[DFT-r2SCAN] Rh2IrAl (space group I4/mmm): distance between the nearest rhodium and aluminum atoms = 2.68 Å, distance between the nearest rhodium and iridium atoms = 2.68 Å
[DFT-r2SCAN] CrMnCo₂ (space group P4/mmm): distance between the nearest chromium and cobalt atoms = 2.46 Å, distance between the nearest manganese and cobalt atoms = 2.46 Å
[DFT-r2SCAN] PtAg₂Au₆ (space group C2/m): distance between the nearest platinum and gold atoms = 2.82 Å, Au–Au nearest-neighbor distance = 2.83 Å, distance between the nearest silver and gold atoms = 2.84 Å
[DFT-r2SCAN] Sc₅Sn₂Sb₂ (space group Cmce): distance between the nearest scandium and tin atoms = 2.92 Å, distance between the nearest scandium and antimony atoms = 2.94 Å
[DFT-r2SCAN] Nd₃Ni₆Ga₂ (space group Im-3m): distance between the nearest nickel and gallium atoms = 2.49 Å, distance between the nearest neodymium and nickel atoms = 2.82 Å
[r2SCAN+U] CeCmCl5 (space group P21/m): minimum Cm–Cl interatomic distance = 2.79 Å, distance between the nearest cerium and chlorine atoms = 2.88 Å
[DFT-r2SCAN] CeRhPb (space group P-62m): distance between the nearest rhodium and lead atoms = 2.83 Å, distance between the nearest cerium and rhodium atoms = 3.08 Å
[DFT-r2SCAN] MoPt₂Ge₃ (space group Pmc2₁): distance between the nearest platinum and germanium atoms = 2.46 Å, distance between the nearest molybdenum and germanium atoms = 2.60 Å
[r2SCAN+U] NiCrAsO₆ (space group P4₂nm): distance between the nearest arsenic and oxygen atoms = 1.82 Å, distance between the nearest chromium and oxygen atoms = 1.87 Å, distance between the nearest nickel and oxygen atoms = 1.94 Å
[DFT-r2SCAN] MgRh₂Zn (space group Fm-3m): distance between the nearest magnesium and rhodium atoms = 2.63 Å, distance between the nearest rhodium and zinc atoms = 2.63 Å
[DFT-r2SCAN] IrZn₈ (space group I4/mmm): distance between the nearest iridium and zinc atoms = 2.67 Å, Zn–Zn nearest-neighbor distance = 2.68 Å
[r2SCAN+U] BiCrO₄ (space group Cmcm): distance between the nearest chromium and oxygen atoms = 1.66 Å, distance between the nearest bismuth and oxygen atoms = 2.27 Å
[r2SCAN+rVV10] FrYPo₂ (space group P6₃/mmc): distance between the nearest yttrium and polonium atoms = 3.19 Å, distance between the nearest francium and polonium atoms = 3.89 Å
[DFT-r2SCAN] LaZrPd₂Sb₂ (space group P-3m1): distance between the nearest palladium and antimony atoms = 2.72 Å, distance between the nearest zirconium and palladium atoms = 2.91 Å, distance between the nearest lanthanum and antimony atoms = 3.29 Å
[r2SCAN+rVV10] C12H13N3O4S (space group P-1): distance between the nearest hydrogen and nitrogen atoms = 1.02 Å, distance between the nearest carbon and hydrogen atoms = 1.08 Å, distance between the nearest carbon and oxygen atoms = 1.22 Å, distance between the nearest oxygen and nitrogen atoms = 1.23 Å, distance between the nearest carbon and nitrogen atoms = 1.33 Å, C–C nearest-neighbor distance = 1.38 Å
[DFT-r2SCAN] CaMg9Ag2 (space group I41/amd): distance between the nearest magnesium and silver atoms = 2.87 Å, distance between the nearest calcium and magnesium atoms = 3.69 Å
[DFT-r2SCAN] Pd₂IrTe₂ (space group Ibam): distance between the nearest iridium and tellurium atoms = 2.60 Å, distance between the nearest palladium and tellurium atoms = 2.62 Å
[DFT-r2SCAN] UAuGe (space group P6₃/mmc): distance between the nearest gold and germanium atoms = 2.59 Å, distance between the nearest uranium and gold atoms = 3.08 Å, distance between the nearest uranium and germanium atoms = 3.10 Å
[r2SCAN+rVV10] C₆H₈O₄ (space group P-1): distance between the nearest carbon and hydrogen atoms = 1.08 Å, distance between the nearest carbon and oxygen atoms = 1.21 Å
[r2SCAN+rVV10] Ba₃LaTe₄ (space group Cmmm): distance between the nearest lanthanum and tellurium atoms = 3.30 Å, distance between the nearest barium and tellurium atoms = 3.43 Å
[DFT-r2SCAN] Zr₂Rh₂Au (space group P4/mbm): distance between the nearest zirconium and rhodium atoms = 2.64 Å, distance between the nearest rhodium and gold atoms = 2.88 Å
[DFT-r2SCAN] In₂GeF₆ (space group Fm-3m): distance between the nearest germanium and fluorine atoms = 1.81 Å, distance between the nearest indium and fluorine atoms = 3.03 Å
[DFT-r2SCAN] La3IrIn3Si2 (space group P-62m): distance between the nearest iridium and indium atoms = 2.87 Å, distance between the nearest indium and silicon atoms = 2.91 Å, distance between the nearest lanthanum and iridium atoms = 3.03 Å
[DFT-r2SCAN] NaMnS2 (space group Pmn21): distance between the nearest manganese and sulfur atoms = 2.35 Å, distance between the nearest sodium and sulfur atoms = 2.82 Å